First-principles data

According to a search for hops corrected in HSE06 (with a learned potential, which alone relaxed some or all structures), FeO8TaTi2 [Pmma] (ion: O, by: vacancy, directions: 1) (remark: here with no correction for the supercell's size) has an E_m(V_O) along the lowest-barrier path (HSE06) of 0.19 eV. At the DFT-r2SCAN level, Al3CuO10Si2 [Pca21] shows a crystal density of 3.55 g cm⁻³, an energy relative to competing phases of 50 meV atom⁻¹ and a cohesion energy of 6.01 eV per atom. According to DFT-r2SCAN, Be2CdMgS4 [C2221] has a crystal density of 3.04 g cm⁻³, an energy relative to competing phases of 86 meV atom⁻¹ and a cohesion energy of 3.92 eV per atom. At the DFT-r2SCAN level, the ordered K0.875Na0.125 (100) surface [Fm-3m] shows a surface energy γ of 0.12 J/m². At the DFT-r2SCAN level, the OSi3Ti5 (10-11) surface [P63/mcm] shows a surface energy γ of 2.17 J/m². At the DFT-r2SCAN level, Al4BeMgN8Si2 [Pm] shows a ΔH_f of -1.48 eV per atom. At the DFT-r2SCAN level, the IKO16Sr7TeV4 (001) surface [P1] shows a surface energy γ of 0.08 J/m². At the QSGW with the vertex level, ScSe2Tl [R-3m] shows a vertex-corrected QSGW band gap of 1.44 eV and a smallest direct gap in vertex-corrected quasiparticle self-consistent GW of 2.19 eV. At the DFT-r2SCAN level, Ba2O8S2Ta7 [I4/mmm] shows a magnetic moment of 0.00 μB/atom. At the DFT-r2SCAN level, Mn5Pt5Sb4 [I-4] shows a shear modulus μ of 22 GPa and an E of 62 GPa. At the r2SCAN+U level, FeVO3 [P-1] shows a maximum on-site magnetic moment of 3.34 μ_B, a magnetic polarization J of 0.00 T and an energy by which FM order is favored over the best competing order of -15 meV per magnetic atom. In the lab, FeVO3 (phase not stated) shows a saturation moment per atom of 0.03 μB (4.2 K, at 11 kG, weak net moment, vibrating coil magnetometer). According to DFT-r2SCAN, Be10C4MgN2 [R-3m] has an average volume per atom of 7.0 Å3/atom. According to DFT-r2SCAN, VMoC2 [P63/mmc] has a crystal density of 7.16 g cm⁻³, an energy relative to competing phases of 162 meV atom⁻¹, a cohesion energy of 6.60 eV per atom and a D(E_F) of 0.25 per eV per atom. According to DFT-r2SCAN, Mg2Pd23Ti3 [R-3m] has a ΔH_f of -0.44 eV per atom. At the DFT-r2SCAN level, the B2SiTa2 (001) surface [Pmmn] (slab: large) shows a *CO adsorption energy ΔE from r2SCAN of -0.73 eV. According to DFT-r2SCAN, the Cu3NiSr3 (100) surface [C2/m] (spin polarisation off) has a surface energy γ of 0.33 J/m². At the DFT-r2SCAN level, the CsCl-type LiPd (210) surface [Pm-3m] shows a surface energy γ of 1.20 J/m². At the DFT-r2SCAN level, La7Sc8ThO24 [Pm] shows a crystal density of 6.06 g cm⁻³, an energy relative to competing phases of 29 meV atom⁻¹, a cohesion energy of 7.15 eV per atom and a D(E_F) of 0.21 per eV per atom. At the DFT-r2SCAN level, Ni3N [P6322] shows a crystal density of 8.22 g cm⁻³, a cohesion energy of 4.66 eV per atom and a D(E_F) of 0.528 per eV per atom. Experimentally, Ni3N (hexagonal, P6322) has a density of 7.66 g/cm³. At the r2SCAN+D4 level, Sb9Te [P-3m1] shows an average volume per atom of 31.1 Å3/atom. At the DFT-r2SCAN level, AsCoZr [Pnma] shows a shear modulus μ of 95 GPa and an E of 239 GPa. According to r2SCAN+rVV10, the CdGeTe4Tl2 (110) surface [I-42m] has a surface energy γ of 0.31 J/m². According to DFT-r2SCAN, Pt4Si [Cmmm] has a ΔH_f of -0.47 eV per atom. At the DFT-r2SCAN level, Ge3TeZr2 [Cmcm] shows a ΔH_f of -0.76 eV per atom. According to DFT-r2SCAN, NaY5W12O32 [Pm] has a magnetic moment of 0.00 μB/atom. At the DFT-r2SCAN level, ZrCo2Be2 [C2/m] shows a maximum on-site magnetic moment of 1.28 μ_B, a magnetic polarization J of 0.00 T, a Fermi-level spin polarization magnitude of 0.00 % and an energy by which FM order is favored over the best competing order of -76 meV per magnetic atom. According to r2SCAN+rVV10, Bi2Ge3Te6 [R-3m] has a shear modulus μ of 26 GPa and an E of 63 GPa. According to DFT-r2SCAN, the Re4YZr (0001) surface [P63mc] has a surface energy γ of 2.61 J/m². At the DFT-r2SCAN level, the BaBi2Nb3O12Tl (0001) surface [R32] shows a surface energy γ of 0.10 J/m². According to DFT-r2SCAN, the AlC3Zr4 (0001) surface [P63/mmc] has a surface energy γ of 1.93 J/m². At the DFT-r2SCAN level, La3CuON2 [P4/mmm] shows a crystal density of 7.20 g cm⁻³, an energy relative to competing phases of 103 meV atom⁻¹, a cohesion energy of 5.72 eV per atom and a D(E_F) of 0.35 per eV per atom. At the G₀W₀@r2SCAN level, BiLaNd6O12 [R-3] (remark: 4f levels left out) shows a calculated G0W0 band gap of 4.56 eV.